Computed values

Q: What does r²SCAN give for a monovacancy paired with substitutional Mn in Ag (in the lowest form on its migration path)?
A: The local magnetic moment on the solute atom is 4.4 μB and the difference in total spin moment between the defective and perfect supercells, M(defect) − M(perfect) is 4.7 μB.

Q: What does RPBE give for a monovacancy paired with substitutional Sn in Ni (in the lowest form on its migration path)?
A: The local magnetic moment on the solute atom is -0.1 μB and the difference in total spin moment between the defective and perfect supercells, M(defect) − M(perfect) is -3.1 μB.

Task: estimate the RPBE result for substitutional Ag in Co (Fm-3m, cubic).
Answer: local magnetic moment on the solute atom 0.0 μB and difference in total spin moment between the defective and perfect supercells, M(defect) − M(perfect) -2.1 μB